Crystal & Space group & System & Method & Remark & Result \\
\hline
Be$_4$CN$_8$Si$_3$ & C2 & uniaxial [001] strain of -3.6% & EV93 & - & mean electronic relative permittivity 4.432; long-wavelength refractive index (mean over directions) 2.105 \\
NbTa$_2$ & P4/nmm & - & HSE06 hybrid DFT & - & bulk modulus 198 GPa \\
KScO2 & R3m & - & HSE06+BSE & - & binding energy of the lowest direct exciton 1.191 eV; energy of the lowest bright exciton 5.040 eV; refractive index at 589 nm with excitons 1.978 \\
Rh$_9$Ta$_2$Zr & P$\bar{3}$m1 & - & PET-OMat-S (machine-learned potential) & without LO-TO splitting & highest zone-center phonon frequency 238 cm⁻¹ \\
Se$_3$TeVZr & P3m1 & - & DFT-LDA & - & net magnetic moment 0.12 μB per atom \\
KNaNb2O6 & Pm & - & MACE-MPA-0 (machine-learned potential) & doubtful & volume 13.5 Å³ per atom \\
HfOZr & P3m1 & applied [0001]–[1$\bar{1}$00] shear of +1.2% & HSE06 hybrid DFT & - & theoretical band gap 0.00 eV \\
MoS3 & Pnma & - & rVV10 & - & lowest optical phonon at the zone centre (negative if imaginary) 36.58 cm⁻¹ \\
copper trifluoride & C2/m & - & PBEsol+DMFT & - & largest lasting moment of a d shell in the paramagnet 1.797 μB; largest instantaneous moment of a d shell 1.844 μB \\
In4AlPAs4 & Imm2 & at 4.5 GPa & vdW-DF-cx & - & theoretical smallest direct gap 0.458 eV \\
Ag$_2$CdSe$_2$Te$_2$Ti & Fmm2 & - & r2SCAN meta-GGA & - & volume 29.4 Å³ per atom \\
Bi$_2$CeLi$_3$ & P$\bar{3}$m1 & (10$\bar{1}$0) plane strained biaxially by -0.75% & HISS & - & net magnetic moment 0.17 μB per atom \\
GeMoSi & P3$_2$12 & (0001) plane strained biaxially by +0.75% & DFT (PBEsol) & - & lowest optical phonon at the zone centre (negative if imaginary) 147.7 cm⁻¹ \\
NiTa$_2$W & P4/mmm & - & PBEsol+DMFT & - & largest lasting moment of a d shell in the paramagnet 0.121 μB; largest instantaneous moment of a d shell 1.064 μB; mass enhancement of the quasiparticles 1.119 \\
Ag$_3$CrSe$_4$ & P$\bar{4}$3m & - & MS2 & - & net magnetic moment 0.18 μB per atom \\
As$_2$EuMn$_2$ & P$\bar{3}$m1 & - & r2SCAN meta-GGA & not the ground state; doubtful & lowest optical phonon at the zone centre (negative if imaginary) 94.10 cm⁻¹ \\